Computed values

formula; symmetry; method; result
PbZr2O2; #139; MACE-MPA-0 (machine-learned potential); "elastic stiffness constant C44 31.55 GPa; ν_H 0.358"
Ti6Si2C; #189; MACE-MPA-0 (machine-learned potential); "elastic stiffness constant C44 108.5 GPa; highest Γ-point phonon frequency of the simulation cell 319.8 1/cm; alloy formation enthalpy from the P-62m parent compounds Ti2Si and Ti2C -50.76 meV/atom; ν_H 0.280; isotropic aggregate V_P 7.169 km/s; polycrystalline shear wave velocity 3.964 km/s"
Ag2Ca3; #127; PET-OMat-S (machine-learned potential); "elastic stiffness constant C44 19.08 GPa; ν_H 0.299; isotropic aggregate V_P 3.517 km/s; polycrystalline shear wave velocity 1.882 km/s; Debye temperature derived from elastic moduli 203.0 K"
Pt5Rh3; #139; PET-OMAD-S (machine-learned potential); "elastic stiffness constant C44 125.8 GPa; ν_H 0.326"